{"formula": "cubic CsXeF7", "sg": "P2_13", "xc": "r²SCAN", "energy separation ΔE to the next valence band [eV]": 0.00}
{"formula": "Sr4ZrTi3O12", "sg": "P4/mmm", "xc": "r²SCAN", "energy separation ΔE to the next valence band [eV]": 0.00}
{"formula": "triclinic C16H16ClNO2S", "sg": "P-1", "xc": "r²SCAN+rVV10", "energy separation ΔE to the next valence band [eV]": 0.01}
{"formula": "monoclinic Sm2TmIn3Se6", "sg": "C2/m", "xc": "r²SCAN+rVV10", "energy separation ΔE to the next valence band [eV]": 1.58}
{"formula": "triclinic C6H3O2NCl2", "sg": "P-1", "xc": "r²SCAN+rVV10", "energy separation ΔE to the next valence band [eV]": 0.26}
{"formula": "orthorhombic Ag2ZnGeS4", "sg": "Pmn2_1", "xc": "r²SCAN", "energy separation ΔE to the next valence band [eV]": 0.04}
{"formula": "monoclinic La6Ga11TaO28", "sg": "C2", "xc": "r²SCAN", "energy separation ΔE to the next valence band [eV]": 0.00}
{"formula": "triclinic NaTlS2O7", "sg": "P-1", "xc": "r²SCAN", "energy separation ΔE to the next valence band [eV]": 0.01}
{"formula": "monoclinic Rb4SnSiS6", "sg": "Cm", "xc": "r²SCAN+rVV10", "energy separation ΔE to the next valence band [eV]": 0.00}
{"formula": "rhombohedral Nb2O3", "sg": "R-3", "xc": "r²SCAN", "energy separation ΔE to the next valence band [eV]": 1.22}
{"formula": "AgGaSe2", "sg": "P-4m2", "xc": "r²SCAN+rVV10", "energy separation ΔE to the next valence band [eV]": 0.00}
{"formula": "TlIrH2Cl8", "sg": "P-1", "xc": "r²SCAN+rVV10", "energy separation ΔE to the next valence band [eV]": 0.28}
{"formula": "trigonal MgAs2O6", "sg": "P-31m", "xc": "r²SCAN", "energy separation ΔE to the next valence band [eV]": 0.07}
{"formula": "K3PrHo2Te6", "sg": "C2/m", "xc": "r²SCAN+rVV10", "energy separation ΔE to the next valence band [eV]": 0.00}
{"formula": "triclinic Rb4SiO4", "sg": "P-1", "xc": "r²SCAN", "energy separation ΔE to the next valence band [eV]": 0.00}
{"formula": "KBaI3", "sg": "Cmcm", "xc": "r²SCAN+rVV10", "energy separation ΔE to the next valence band [eV]": 0.04}
{"formula": "Sr2MgAsP", "sg": "Cmc21", "xc": "r²SCAN+rVV10", "energy separation ΔE to the next valence band [eV]": 0.16}
{"formula": "hexagonal ordered LaI1.5Cl1.5", "sg": "P-6", "xc": "r²SCAN+rVV10", "energy separation ΔE to the next valence band [eV]": 0.00}
{"formula": "monoclinic K3Pm2TmTe6", "sg": "C2/m", "xc": "r²SCAN+rVV10", "energy separation ΔE to the next valence band [eV]": 0.00}
{"formula": "ZrMo2O8", "sg": "P-31c", "xc": "r²SCAN+rVV10", "energy separation ΔE to the next valence band [eV]": 0.00}
{"formula": "monoclinic Sr2Pd3O8", "sg": "C2/m", "xc": "r²SCAN", "energy separation ΔE to the next valence band [eV]": 0.20}
{"formula": "beta-NaFeO2-type LiInSe2", "xc": "r²SCAN+rVV10", "energy separation ΔE to the next valence band [eV]": 0.01}
{"formula": "monoclinic CaTiSi2O7", "sg": "C2", "xc": "r²SCAN", "energy separation ΔE to the next valence band [eV]": 0.29}
{"formula": "monoclinic Ba4BiAsI2", "sg": "P2/m", "xc": "r²SCAN+rVV10", "energy separation ΔE to the next valence band [eV]": 0.18}
{"formula": "Tl5PS4Br2", "sg": "Amm2", "xc": "r²SCAN+rVV10", "energy separation ΔE to the next valence band [eV]": 0.30}
{"formula": "rhombohedral CsPb2O4", "sg": "R3m", "xc": "r²SCAN", "energy separation ΔE to the next valence band [eV]": 0.00}
{"formula": "rhombohedral ZrSb(PO4)3", "sg": "R3c", "xc": "r²SCAN", "energy separation ΔE to the next valence band [eV]": 0.00}
{"formula": "trigonal TlAlW2O8", "sg": "P-3m1", "xc": "r²SCAN", "energy separation ΔE to the next valence band [eV]": 0.03}
{"formula": "monoclinic C3H5CuIN3S", "sg": "P2_1/c", "xc": "r²SCAN+rVV10", "energy separation ΔE to the next valence band [eV]": 0.00}
{"formula": "monoclinic C14H16Cl2N4O4", "sg": "C2/c", "xc": "r²SCAN+rVV10", "energy separation ΔE to the next valence band [eV]": 0.00}
{"formula": "orthorhombic C3H2N6O2", "sg": "P2_12_12_1", "xc": "r²SCAN+rVV10", "energy separation ΔE to the next valence band [eV]": 0.00}
{"formula": "NaAc(SO4)2", "sg": "P-1", "xc": "r²SCAN", "energy separation ΔE to the next valence band [eV]": 0.01}